Calculated properties

Compound	Space group	Functional	ΔEf [eV per atom]
K2CdHBr5	Cmc21	r2SCAN+rVV10	-1.3
Cu5Pd6Te	Immm	DFT (r2SCAN)	-0.2
PuSeF	P21/m	DFT (r2SCAN)	-2.9
Pt3La3Ca	R-3	DFT (r2SCAN)	-1.1
RuNpBa2O6	Fm-3m	DFT (r2SCAN)	-2.8
La2Rh4Sn3Bi	P-4m2	DFT (r2SCAN)	-0.7
CaTa2O3(PO4)2	C2/c	DFT (r2SCAN)	-3.0
Ca2AlSi	Amm2	DFT (r2SCAN)	-0.5